Simulation summary

At the r2SCAN level, a regular O site near the a-Al2O3/bixbyite In2O3(001) interface (1.9 Å into the amorphous Al2O3 from interface 1, total charge +1, reaction: O-H → H on another O, sought towards the channel's middle) (remark: one path at one site in one model; the reactants have a lower arrangement; the products have a lower arrangement; not checked against measurements) shows a reaction energy (final less initial state) of -0.26 eV. At the r2SCAN level, a Ge dangling bond back-bonded to three Ge atoms near the GeO2/Ge(001) interface (1.5 Å into the Ge from interface 2, total charge 0, reaction: Ge• + HF → Ge-F + H) (remark: one path at one site in one model; the released atom ends up bonded, not free; the reactants have a lower arrangement; not checked against measurements) shows a reaction energy (final less initial state) of 0.55 eV. At the r2SCAN level, intact Ga–O bond near the amorphous Al2O3/amorphous InGaZnO4 interface (2.3 Å into the amorphous InGaZnO4 from interface 1, total charge 0, reaction: among the atoms of Ga-O + HF, a step that breaks Ga-O and O-H and forms O-H) (remark: one path at one site in one model; not checked against measurements) shows a reaction energy (final less initial state) of -0.16 eV. At the HSE06 level, intact Zn–O bond near the amorphous SiO2/amorphous InGaZnO4 interface (0.6 Å into the amorphous SiO2 from interface 1, total charge 0, reaction: among the atoms of Zn-O + NH3, a step that breaks In-O, In-O, Zn-O, Zn-O, Zn-O, Si-N and N-H and forms In-O, Zn-N, Zn-O, Zn-N and O-H) (remark: one path at one site in one model; may include a change elsewhere in the stack; not checked against measurements) shows a reaction energy (final less initial state) of 2.43 eV.